[HSE06 hybrid DFT] ZnThN2 (P3m1): net spin moment = 0.00 μB per atom
[r2SCAN+rVV10] tetragonal Ba₂Ca₂Sb₂O (I4/mmm, tetragonal): net spin moment = 0.00 μB per atom
[r2SCAN+U] rhombohedral MnPtO₃ (R3̄, rhombohedral): net spin moment = 0.00 μB per atom
[r2SCAN+rVV10] trigonal GaPHI (P3m1, trigonal): net spin moment = 0.00 μB per atom